DFT results

isolated neutral Rh–Re atom pair, lowest electronic state found, spin-unrestricted | scalar-relativistic CCSD(T) (remark: unlike r2SCAN's) | 2M_S at R = 1.8 Å 2
an isolated pair of neutral He and As atoms, lowest electronic state found, spin-unrestricted | scalar-relativistic r²SCAN | 2M_S at R = 0.3 Å 1 | 2M_S at R = 0.35 Å 1 | 2M_S at R = 0.4 Å 1 | 2M_S at R = 0.45 Å 1 | 2M_S at R = 0.5 Å 1 | 2M_S at R = 0.6 Å 1